Compound, Symmetry, System, Theory, Result
Ti6VMoC4, "R3m, No. 160", -, SevenNet-l3i5 (machine-learned potential), K_0 177 GPa
Au2Sc2SeS3, Cm, -, SCAN, theoretical E_gap 1.7 eV
NaAl2BiO6, "R3, No. 146", using the NaTi2BiO6 cell parameters, r2SCAN+D3(BJ)-ATM, frequency of the lowest Γ-point optical mode (negative values denote imaginary frequencies) 141.3 cm⁻¹
Mo2SiGe, "Amm2, No. 38", -, DFT-r2SCAN, density of electronic states g(E) within roughly 0.2 eV on either side of the Fermi level 0.515 states/eV per atom; isotropically averaged Drude plasma energy 3.569 eV; ρ_0λ averaged over transport directions 16.28 10⁻¹⁶ Ω m²